PBE0-D3(BJ) run on gas-phase reaction CH3C(CH2)NCCH2 → CH3CCH2 + CH2CN (remark: not checked against measurements) finished: heat of reaction, ΔH, at 298 K = 279.3 kJ/mol, reaction entropy at 298 K and 1 bar = 186 J/(mol K)
PBE0-D3(BJ)//ωB97X-D3(BJ) run on gas-phase protolysis Ru(C2H5)Cp(CO)2 + N2H4 → Ru(NH2NH)Cp(CO)2 + C2H6 (remark: the same calculation in ωB97M-V missed its lab check on transition metals' reaction enthalpies) finished: reaction enthalpy ΔHr (298 K) = 6.8 kJ/mol
r2SCAN-D4//ωB97X-D3(BJ) run on gas-phase reaction Hf(N(CH3)2)4 + cyclo[CH2SiH2CH2SiH2] → Hf(CH2SiH2CH2SiH2N(CH3)2)(N(CH3)2)3, second reactant: a molecular model of a carbosilane ring of two Si; surface modeled: a low-k organosilicate (remark: not checked against measurements; the new group bends back onto the metal, which a surface may not allow) finished: reaction enthalpy ΔHr (298 K) = -75.1 kJ/mol
ωB97M(2)//PBE0-D3(BJ) run on gas-phase reaction GeH3(NEtMe) → GeH3(NHMe) + C2H4 (remark: not checked against measurements) finished: ΔrH(298 K) = 80.2 kJ/mol
r2SCAN-D4//PBE0-D3(BJ) run on gas-phase reaction AlHF2 → AlF2 + H (remark: not checked against measurements) finished: heat of reaction, ΔH, at 298 K = 342.0 kJ/mol
PBE0-D3(BJ) run on gas-phase reaction Pt(MeCp)(CH3)3 → Pt(MeCp)(CH3)2 + CH3 (remark: not checked against measurements) finished: heat of reaction, ΔH, at 298 K = 212.5 kJ/mol, reaction entropy at 298 K and 1 bar = 172 J/(mol K)
CCSD(T)//PBE0-D3(BJ) run on the gas-phase reaction cyclo[C(CH3)CH2CH2CH2CH2CH] → cyclo[C(CH3)CHCH2CH2CHCH] + H2 (remark: not checked against measurements) finished: heat of reaction, ΔH, at 298 K = 114.1 kJ/mol
r2SCAN-D4//PBE0-D3(BJ) run on gas-phase reaction CoCp(chd) + H2 → CoH(chd) + CpH, chd: 1,3-cyclohexadiene (remark: not checked against measurements) finished: ΔrH(298 K) = 237.8 kJ/mol
PBE0-D3(BJ) run on gas-phase reaction InEt2(hmds) + HF → InEtF(hmds) + C2H6, hmds: bis(trimethylsilyl)amido (remark: not checked against measurements) finished: ΔrH(298 K) = -100.0 kJ/mol, reaction entropy at 298 K and 1 bar = 11 J/(mol K)
PBE0-D3(BJ)//ωB97X-D3(BJ) run on the gas-phase insertion AlH(CH3)2 + SiH2 → AlH(SiH2CH3)(CH3) finished: reaction enthalpy ΔHr (298 K) = -239.5 kJ/mol
CCSD(T)//PBE0-D3(BJ) run on gas-phase reaction P(NMe2)3 → PH(NMe2)2 + MeN=CH2 (remark: not checked against measurements) finished: ΔrH(298 K) = 110.8 kJ/mol
ωB97M(2)//PBE0-D3(BJ) run on the gas-phase reaction Al(CH3CH(CH2)CH3)2Cp → Al(CH3CH(CH2)CH3)(CH3CHCH2)Cp + CH3 (remark: not checked against measurements) finished: heat of reaction, ΔH, at 298 K = 342.6 kJ/mol
CCSD(T)//ωB97X-D3(BJ) run on ligand-exchange pathway from WF6 + AlI3 to WF5I + AlFI2 in the gas phase (remark: not checked against measurements) finished: reaction enthalpy ΔHr (298 K) = 20.4 kJ/mol
ωB97M-V//ωB97X-D3(BJ) run on TaCl5 + HCOOH → Ta(HCOO)Cl4 + HCl (gas-phase protonolysis) (remark: this method missed its lab check on transition metals' reaction enthalpies) finished: reaction enthalpy ΔHr (298 K) = -28.4 kJ/mol, Gibbs free energy of the products relative to the reactants at 100 °C and 1 bar = -18.6 kJ/mol, Gibbs free energy of the products relative to the reactants at 200 °C and 1 bar = -16.3 kJ/mol, Gibbs free energy of the products relative to the reactants at 300 °C and 1 bar = -14.2 kJ/mol, Gibbs free energy of the products relative to the reactants at 400 °C and 1 bar = -12.2 kJ/mol
rev-vdW-DF2//PBE0-D3(BJ) run on gas-phase reaction AlH2(acac) → AlH(CH3C(O)CHC(CH2)O) + H2, acac: acetylacetonate (remark: the same calculation in ωB97M-V missed its lab check) finished: heat of reaction, ΔH, at 298 K = 106.3 kJ/mol
PW6B95-D3(BJ)//ωB97X-D3(BJ) run on gas-phase oxidative addition of CH3CH2I to Co(CO)2(NO) to form Co(C2H5)I(CO)2(NO) (remark: the same calculation in ωB97M-V missed its lab check on transition metals' reaction enthalpies; spin-contaminated; the path may end in a higher isomer of the product) finished: reaction enthalpy ΔHr (298 K) = -44.4 kJ/mol
CCSD(T)//PBE0-D3(BJ) run on gas-phase reaction AlH2I → AlH + HI (remark: not checked against measurements) finished: ΔrH(298 K) = 258.5 kJ/mol
r2SCAN-D4//PBE0-D3(BJ) run on the gas-phase reaction InH2(OH) → InH + H2O (remark: not checked against measurements) finished: ΔrH(298 K) = 54.6 kJ/mol
PBE0-D3(BJ) run on gas-phase reaction Rh(hfac)(cod) + H2 → RhH(cod) + Hhfac, cod: 1,5-cyclooctadiene, hfac: hexafluoroacetylacetonato (remark: not checked against measurements) finished: ΔrH(298 K) = 192.2 kJ/mol, reaction entropy at 298 K and 1 bar = 89 J/(mol K)
r2SCAN-D4//PBE0-D3(BJ) run on gas-phase reaction BMe2(NHEt) → BHMe2 + HN=CHMe (remark: not checked against measurements) finished: ΔrH(298 K) = 227.0 kJ/mol
ωB97M-V//ωB97X-D3(BJ) run on gas-phase oxidative addition of HCl to Co(CO)3 to form CoHCl(CO)3 (remark: this method missed its lab check on transition metals' reaction enthalpies; the path may end in a higher isomer of the product) finished: reaction enthalpy ΔHr (298 K) = -70.7 kJ/mol, Gibbs free energy of the products relative to the reactants at 100 °C and 1 bar = -22.3 kJ/mol, Gibbs free energy of the products relative to the reactants at 200 °C and 1 bar = -8.9 kJ/mol, Gibbs free energy of the products relative to the reactants at 300 °C and 1 bar = 4.5 kJ/mol, Gibbs free energy of the products relative to the reactants at 400 °C and 1 bar = 17.8 kJ/mol
r2SCAN+rVV10//PBE0-D3(BJ) run on gas-phase reaction CO → C + O (remark: not checked against measurements) finished: heat of reaction, ΔH, at 298 K = 1062.3 kJ/mol
ωB97M-V//PBE0-D3(BJ) run on gas-phase reaction Zr(NMe2)3(NEtMe) → Zr(NHMe)(NMe2)3 + C2H4 (remark: not checked against measurements) finished: ΔrH(298 K) = 87.6 kJ/mol, ΔrG (298 K, 1 bar) = 35 kJ/mol, ΔrG (500 K, 1 bar) = -2 kJ/mol, ΔrG (700 K, 1 bar) = -38 kJ/mol
ωB97M-V//PBE0-D3(BJ) run on gas-phase reaction Ti(tBu)4 → TiH(tBu)3 + Me2C=CH2 (remark: not checked against measurements) finished: ΔrH(298 K) = 92.5 kJ/mol, ΔrG (298 K, 1 bar) = 28 kJ/mol, ΔrG (500 K, 1 bar) = -14 kJ/mol, ΔrG (700 K, 1 bar) = -54 kJ/mol
r2SCAN-D4//PBE0-D3(BJ) run on gas-phase reaction SiMe3(OMe) + H2O → SiMe3(OH) + MeOH (remark: not checked against measurements) finished: ΔrH(298 K) = 3.5 kJ/mol
r2SCAN-D4//PBE0-D3(BJ) run on gas-phase reaction Ta(vinyl)Cl4 → TaHCl4 + C2H2 (remark: not checked against measurements) finished: ΔrH(298 K) = 185.7 kJ/mol
ωB97M-V//PBE0-D3(BJ) run on gas-phase reaction BH2(OMe) → BH + MeOH (remark: not checked against measurements) finished: ΔrH(298 K) = 499.4 kJ/mol, ΔrG (298 K, 1 bar) = 457 kJ/mol, ΔrG (500 K, 1 bar) = 427 kJ/mol, ΔrG (700 K, 1 bar) = 398 kJ/mol
PBE0-D3(BJ) run on gas-phase reaction WOCl4 + H2 → W(O)HCl3 + HCl (remark: not checked against measurements) finished: ΔrH(298 K) = 63.8 kJ/mol, reaction entropy at 298 K and 1 bar = 42 J/(mol K)
r2SCAN-D4//PBE0-D3(BJ) run on gas-phase reaction Ru(acac)2 + H2O → Ru(OH)(acac) + Hacac, acac: acetylacetonato (remark: not checked against measurements; a ground state's spin is unsure; a structure keeps a stray imaginary mode) finished: ΔrH(298 K) = 160.0 kJ/mol
optB88-vdW//PBE0-D3(BJ) run on gas-phase reaction C2H6 → C2H4 + H2 (remark: not checked against measurements) finished: heat of reaction, ΔH, at 298 K = 126.4 kJ/mol
ωB97M(2)//PBE0-D3(BJ) run on gas-phase reaction AsH2(nPr) → AsH + C3H8 (remark: not checked against measurements) finished: ΔrH(298 K) = 129.0 kJ/mol
CCSD(T)//PBE0-D3(BJ) run on gas-phase reaction AlH2(EtCp) → AlH(EtCp) + H (remark: not checked against measurements) finished: heat of reaction, ΔH, at 298 K = 336.0 kJ/mol